DFT results

rhombohedral Ag4LaMg2Ca (R-3m, #166), neutral antisite Mg on the La sublattice, 32-atom cell, μ_i = μ_i(pure element) by GGA-PBEsol -> E_form 0.50 eV
rhombohedral BiSbTe3 (R3m, #160), 2D form, 1-layer slab by rev-vdW-DF2 -> formation energy per atom -0.10 eV atom⁻¹
monoclinic Ga5Al3C6 (Pm, #6) by GGA-PBEsol (remark: doubtful: two programs disagree under PBEsol) -> photon energy at which the absorption coefficient reaches 10 μm⁻¹ 2.716 eV
Ti4Cu3 (P6/mmm) by GGA-PBEsol -> volume per atom 14.1 Å^3/atom
Mg2HfSnO6 (R3), Lu substituting for Hf, 1 in 4 by HSE (remark: doubtful: the cell isn't fully relaxed) -> energy of substitution 4.00 eV
YSc4InN6 (Pm), C substituting for N (next to 1 In, 3 Sc and 2 Y), 1 in 12 by AM05 (remark: doubtful) -> cell spin magnetic moment 0.244 μB, maximum local spin moment 0.054 μB
Ti6Al2C, (111) film, about 14 Å thick (on the ordered crystal's own axes), with In for the outermost Al by PBEsol+DMFT -> calculated E_gap 0.00 eV
trigonal RhNaS2 (P-3m1, #164) by HSE -> calculated E_gap 2.13 eV
monoclinic NbLaO4 (P2/c, #13), neutral Cu at an interstitial site, 24 atoms/cell by AM05 (remark: doubtful: the run may have ended in a false, metastable or unconverged electronic or spin state) -> cell spin magnetic moment 0.000 μB, maximum local spin moment 0.000 μB
triclinic VIn2ZnO6 (P1, #1), neutral antisite vanadium on the In sublattice (site 1 of 2), 30 atoms/cell by HSE -> calculated HOMO-LUMO gap 2.344 eV, cell spin magnetic moment 5 μB, maximum local spin moment 1.656 μB
triclinic CuBaP2O7 (P-1, #2) by GGA-PBEsol -> maximum local spin moment 0.654 μB
ZnAlNO (Pca21), (100) surface, 8.2 Å film by OFR2 (remark: doubtful: it includes the strain energy of another functional's geometry) -> surface energy γ 1.68 J/m^2
Ti6PtGe2 (P-62m), (10-10) surface, 12.4 Å film by r²SCAN -> average nearest-neighbor distance 2.609 Å, film thickness (nucleus to nucleus) 10.92 Å, minimum interatomic distance 2.498 Å
Co2Pt5Ni3 (C2/m), (100) surface, 4.1 Å film by r²SCAN -> mean density of states in a window of roughly ±0.2 eV centred on E_F 0.794 states/eV per atom, spin polarisation near the Fermi level -54.58 %, maximum local spin moment 2.324 μB
hexagonal Co3Rh (P6_3/mmc, #194) by GGA-PBEsol -> magnetic moment per atom 1.41 Bohr magnetons per atom
orthorhombic La2BaS4 (Cmcm, #63), neutral F at an interstitial site, 28-atom cell, μ_i = μ_i(pure element) by SevenNet-0 (machine-learned potential) -> E_form -3.26 eV